DFT results

Task: estimate the PBEsol result for HfO2: polar orthorhombic HfO2 with 1 C and 1 La added, and 1 Hf and 2 O removed, in charge state +1, structure 57befd.
Answer: E_rel (start = 0) -0.76 eV

Task: estimate the PBEsol result for Si: silicon with 1 Ge and 1 Sb added, and 3 Si removed, in charge state −1, structure 3b1fed.
Answer: E_rel (start = 0) -0.79 eV